{"formula": "MgOsGe2", "sg": "Cmcm", "case": "temperature: 1200", "xc": "PET-MAD", "CTE anisotropy Δα (max − min over a, b and c) between 300 K and 1200 K, from MD using a universal MLIP [×10⁻⁶ K⁻¹]": 69.8}
{"formula": "uranium beryllium silicide U4BeSi3", "sg": "Pmm2, orthorhombic", "case": "temperature: 1200", "xc": "PET-OMat", "CTE anisotropy Δα (max − min over a, b and c) between 300 K and 1200 K, from MD using a universal MLIP [×10⁻⁶ K⁻¹]": 33.7}